Formula, Symmetry, Case, Method, Result, observed
Bi2Ge2S5, P-3m1, +2.4% biaxial strain in the (0001) plane, optPBE-vdW, onset of strong absorption (10 per μm) 1.524 eV; reflectance at 589 nm 52.84 %; refractive index at 589 nm 5.688; extinction coefficient at 589 nm 1.875; refractive index at 193 nm 0.653; extinction coefficient at 193 nm 1.336, -
GeNO2Sc, Imma, on the lattice of ScTiNO2, DFT-HSE06, onset of strong absorption (10 per μm) 3.796 eV; reflectance at 589 nm 17.03 %; refractive index at 589 nm 2.405; extinction coefficient at 589 nm 0.013; refractive index at 193 nm 2.474; extinction coefficient at 193 nm 1.258, -
Mg4PbSiO8, P3m1, -, DFT-HSE06, onset of strong absorption (10 per μm) 4.325 eV; reflectance at 589 nm 7.900 %; refractive index at 589 nm 1.782; extinction coefficient at 589 nm 0.000; refractive index at 193 nm 1.627; extinction coefficient at 193 nm 0.167, -
Pb4HgSeTe4, I4/mmm, -, DFT-HSE06, onset of strong absorption (10 per μm) 1.550 eV; reflectance at 589 nm 55.84 %; extinction coefficient at 589 nm 2.438; refractive index at 193 nm 0.983; extinction coefficient at 193 nm 1.470, -
HgMg2Te4Zn, P3m1, -, mBEEF, onset of strong absorption (10 per μm) 2.474 eV; reflectance at 589 nm 24.01 %; refractive index at 589 nm 2.893; extinction coefficient at 589 nm 0.273; refractive index at 193 nm 1.677; extinction coefficient at 193 nm 2.255, -
Ga2S2SeTeZn, P1, -, DFT-HSE06, onset of strong absorption (10 per μm) 3.362 eV; reflectance at 589 nm 20.50 %; refractive index at 589 nm 2.655; extinction coefficient at 589 nm 0.000; refractive index at 193 nm 2.591; extinction coefficient at 193 nm 1.918, -
β-Mg2O7P2, -, -, mTASK, onset of strong absorption (10 per μm) 10.92 eV; reflectance at 589 nm 3.996 %; refractive index at 589 nm 1.500; extinction coefficient at 589 nm 0.000; refractive index at 193 nm 1.572; extinction coefficient at 193 nm 0.000, Mg2O7P2 (P21/c): refractive index = 1.602
F6HfMg, P-31c, -, DFT-r2SCAN, onset of strong absorption (10 per μm) 8.652 eV; reflectance at 589 nm 3.494 %; refractive index at 589 nm 1.460; extinction coefficient at 589 nm 0.000; refractive index at 193 nm 1.586; extinction coefficient at 193 nm 0.000, -
chalcopyrite CuBSe2, I-42d, "-4.5% biaxial strain in the (001) plane, other dimensions held", DFT-HSE06, onset of strong absorption (10 per μm) 3.818 eV; reflectance at 589 nm 23.35 %; refractive index at 589 nm 2.870; extinction coefficient at 589 nm 0.000; refractive index at 193 nm 2.388; extinction coefficient at 193 nm 2.011, -
AgS2Sb, Pnma, at 3 GPa, M08-HX, onset of strong absorption (10 per μm) 4.811 eV; reflectance at 589 nm 21.30 %; refractive index at 589 nm 2.714; extinction coefficient at 589 nm 0.000; refractive index at 193 nm 2.990; extinction coefficient at 193 nm 2.371, -
O6Sr2TiZr, P4/mmm, on the lattice of Ba2ZrTiO6, DD-r2SCANH, onset of strong absorption (10 per μm) 4.840 eV; reflectance at 589 nm 12.42 %; refractive index at 589 nm 2.088; extinction coefficient at 589 nm 0.000; refractive index at 193 nm 1.935; extinction coefficient at 193 nm 0.734, -
CsNaPo, P4/nmm, -, Hartree-Fock, onset of strong absorption (10 per μm) 7.321 eV; reflectance at 589 nm 7.088 %; refractive index at 589 nm 1.726; extinction coefficient at 589 nm 0.000; refractive index at 193 nm 2.042; extinction coefficient at 193 nm 0.000, -
SiO2, P6322, "-2.4% uniaxial strain along [11-20], other dimensions held", DFT-HSE06, onset of strong absorption (10 per μm) 9.668 eV; reflectance at 589 nm 2.902 %; refractive index at 589 nm 1.411; extinction coefficient at 589 nm 0.000; refractive index at 193 nm 1.485; extinction coefficient at 193 nm 0.000, unstrained SiO2 (amorphous): refractive index = 1.46 (glass)
CdPb5S3Te3, P3m1, -, r2SCANh, onset of strong absorption (10 per μm) 1.771 eV; reflectance at 589 nm 49.23 %; refractive index at 589 nm 5.439; extinction coefficient at 589 nm 1.179; refractive index at 193 nm 1.148; extinction coefficient at 193 nm 1.568, -
AgAl3In2Se8, P-4, -, HSE12, onset of strong absorption (10 per μm) 3.724 eV; reflectance at 589 nm 18.93 %; refractive index at 589 nm 2.541; extinction coefficient at 589 nm 0.000; refractive index at 193 nm 2.576; extinction coefficient at 193 nm 1.607, -
MgAg2F8, I422, -, DFT-HSE06, onset of strong absorption (10 per μm) 3.775 eV; reflectance at 589 nm 7.561 %; refractive index at 589 nm 1.758; extinction coefficient at 589 nm 0.000; refractive index at 193 nm 1.132; extinction coefficient at 193 nm 1.301, -
InSnO3, P-31m, -, HSE12, onset of strong absorption (10 per μm) 3.958 eV; reflectance at 589 nm 10.75 %; refractive index at 589 nm 1.976; extinction coefficient at 589 nm 0.000; refractive index at 193 nm 1.907; extinction coefficient at 193 nm 0.976, -
AtBi3O4, P4/mmm, -, r2SCAN+rVV10, onset of strong absorption (10 per μm) 2.837 eV; reflectance at 589 nm 23.83 %; refractive index at 589 nm 2.890; extinction coefficient at 589 nm 0.211; refractive index at 193 nm 2.020; extinction coefficient at 193 nm 1.756, -
gamma-Bi2O7Sn2, -, +2% uniaxial strain along [110], DFT-HSE06, onset of strong absorption (10 per μm) 4.665 eV; reflectance at 589 nm 15.43 %; refractive index at 589 nm 2.294; extinction coefficient at 589 nm 0.000; refractive index at 193 nm 2.686; extinction coefficient at 193 nm 1.427, -
NaGaTe2, P-4m2, "+1% biaxial strain in the (001) plane, other dimensions held", PBE0, onset of strong absorption (10 per μm) 3.447 eV; reflectance at 589 nm 19.19 %; refractive index at 589 nm 2.554; extinction coefficient at 589 nm 0.105; refractive index at 193 nm 2.448; extinction coefficient at 193 nm 1.636, -
CaBi2TiO6, R3, -, GW (G₀W₀@HSE06), onset of strong absorption (10 per μm) 4.283 eV; reflectance at 589 nm 16.65 %; refractive index at 589 nm 2.379; extinction coefficient at 589 nm 0.000; refractive index at 193 nm 2.472; extinction coefficient at 193 nm 1.506, -
InSbSSe2, P3m1, +1% uniaxial strain along [11-20], DFT (LDA), onset of strong absorption (10 per μm) 1.502 eV; reflectance at 589 nm 43.79 %; refractive index at 589 nm 3.939; extinction coefficient at 589 nm 1.907; refractive index at 193 nm 1.180; extinction coefficient at 193 nm 1.579, -
NpCl3, P63/m, +1% uniaxial strain along [0001], DFT-HSE06, onset of strong absorption (10 per μm) 3.306 eV; reflectance at 589 nm 15.35 %; refractive index at 589 nm 2.289; extinction coefficient at 589 nm 0.000; refractive index at 193 nm 2.276; extinction coefficient at 193 nm 0.315, -
LiNaO6SnTe, R3, -, DD-PBE0, onset of strong absorption (10 per μm) 6.763 eV; reflectance at 589 nm 6.651 %; refractive index at 589 nm 1.695; extinction coefficient at 589 nm 0.000; refractive index at 193 nm 2.019; extinction coefficient at 193 nm 0.042, -